{"compound": "Al2CuNi3Hf2", "space_group": "P3m1", "method": "GGA-PBEsol", "density of states within about 0.2 eV of the Fermi level [states/eV per atom]": 0.470}
{"compound": "NiCaPH", "space_group": "P63mc", "method": "MS0", "density of states within about 0.2 eV of the Fermi level [states/eV per atom]": 0.726}
{"compound": "Al3CuIr3", "space_group": "R3m", "method": "r²SCAN", "density of states within about 0.2 eV of the Fermi level [states/eV per atom]": 0.589}
{"compound": "WCo7", "space_group": "Fm-3m", "system": "-1% biaxial strain in the (001) plane", "method": "HSE", "density of states within about 0.2 eV of the Fermi level [states/eV per atom]": 0.447, "spin polarisation near the Fermi level [%]": 46.66, "largest spin moment on one atom [μB]": 1.910}